First-principles data

r2SCAN gives α-boron suboxide a mean linear thermal expansion coefficient at 300 K within the full quasi-harmonic approximation (r2SCAN) of 2.6 ×10⁻⁶ K⁻¹ and a degree of cancellation of the positive thermal expansivity contribution by negative-γ phonon modes at T = 300 K (r2SCAN meta-GGA) of 0.00 %.